First-principles data

We ran r2SCAN+SOC on Zr5AgIn3 in P6_3/mcm and found that its density of states within about 0.4 eV of the Fermi level is 0.844 states/eV per atom.
When the (0001) surface plane of Ag3Sn in P6_3/mmc (d_slab = 9.5 Å) is calculated with WC (remark: doubtful: it includes the strain energy of another functional's geometry), the surface energy is 0.8 J/m2.
When Co2Ag in P-3m1 is calculated with PBEsol, the bulk modulus is 176 GPa.
We ran SOGGA11-X on a neutral Ca interstitial in CaY2Se4 in P2/m (28-atom cell) (remark: doubtful) and found that its net spin moment of the cell is 0.000 μB.
When the (11-20) surface plane of CoPt2Ni2Si4 in P3m1 (d_slab = 7.8 Å) is calculated with PBEsol, the work function is 5.0 eV.
We ran LDA on the (100) surface of Co2Pt in Pnma (5.1 Å film) and found that its density of states within about 0.2 eV of the Fermi level is 1.177 states/eV per atom, its spin polarisation near the Fermi level is -62.88 % and its largest spin moment on one atom is 1.927 μB.
We ran r2SCAN+rVV10 on W2Se3Te in Pmm2 and found that its lattice constant a is 3.358 Å, its lattice constant b is 13.52 Å and its lattice constant c is 5.809 Å.
We ran PBEsol on MgHfNi2Bi2 in I-42d and found that its lowest optical phonon at the zone centre (negative if imaginary) is 73.64 cm⁻¹.